Simulation summary

| Compound | System | Method | Remark | log10 of the reactive sticking coefficient at 300 °C, neglecting site blocking by the layer |
|---|---|---|---|---|
| elementary step CH$_{3}$CH$_{2}$I* → CH$_{3}$CHI* + H* on EtCp-covered Mo(110) (2.3 EtCp nm⁻²) | 1.75 nm² cell | harmonic transition-state theory on optB88-vdW//rev-vdW-DF2 | the same calculation in rev-vdW-DF2 missed its lab check on clean surfaces' barriers; any barrier to entering the layer is left out; may be too fast, as any rise to the separated fragments isn't counted; a reactant or product has no intact minimum; further bonds break past the saddle | -6.0 |
| the reaction Ru(CH2CHCHCH2)(PhEt)* → Ru(cyclo[C(CHCH3)CHCHCHCHCH])(CH2CHCHCH2)* + H* on Ru(0001) precovered with 5.0 O per nm² | 1.59 nm² cell, PhEt: ethylbenzene | harmonic transition-state theory on RPBE//rev-vdW-DF2 | may be too fast, as any rise to the separated fragments isn't counted | -13.2 |